Simulation summary

Compound, Space group, System, measured, Functional, Remark, Result
magnesium oxide (MgO), "Fm-3m, no. 225", "neutral oxygen vacancy, 54-atom cell, Mg-rich growth conditions", -, GGA-PBE, -, defect formation energy 1.2 eV
Co4Pd3, C2/m, -, -, r²SCAN, -, density of states within about 0.2 eV of the Fermi level 0.772 states/eV per atom; spin polarisation near the Fermi level -66.31 %; largest spin moment on one atom 2.075 μB
tantalum niobium carbide Ta3Nb2C5, "R-3m, no. 166", "neutral niobium vacancy, 40 atoms per supercell", -, r²SCAN, -, density of states within about 0.4 eV of the Fermi level 0.288 states/eV per atom
chalcopyrite copper indium sulfide, -, "(110) slab, 3.9 Å slab", CuInS2 (I-42d): ionisation energy 5.05 eV, WC, -, ionization potential 5.4 eV
barium strontium fluoride BaSrF4, "Pmn2_1, no. 31", "neutral fluorine vacancy (next to 3 Ba and 1 Sr), 24 atoms per supercell", -, GGA-PBE, -, mean outward shift of the defect site's first shell of neighbours -0.002 Å; largest shift of a host atom 0.077 Å
titanium (Ti), -, "slab model of the (0001) surface, roughly 12 Å in thickness, outermost Ti sites occupied by Cu", -, PBEsol+SOC, doubtful, density of states within about 0.2 eV of the Fermi level 0.585 states/eV per atom
orthorhombic platinum silicide, -, "(001) slab, 5.9 Å slab", -, MACE-MPA-0 (machine-learned potential), -, surface energy 1.3 J/m²
Ti2SeS, "Imm2, no. 44", -, -, GGA-PBEsol, doubtful, mean Fermi velocity 2.481 10⁵ m/s
WCu5, P6322, "(10-10) surface, 11.7 Å film", -, revPBE, doubtful: it includes the strain energy of another functional's geometry, surface energy 2.2 J/m²
nickel monoaluminide (NiAl), -, "slab model of the (110) surface, around 12 Å in thickness", -, GGA-PBE, -, density of states within about 0.2 eV of the Fermi level 0.475 states/eV per atom
Fe-Co compound FeCo3, "Pm-3m, no. 221", "(111) slab, 8.0 Å slab", -, MEAM (force field), -, surface energy 2.1 J/m²
gallium aluminum indium nitride Ga3AlIn2N6, "P31m, no. 157", -, -, HSE06@PBE, -, theoretical band gap 2.4 eV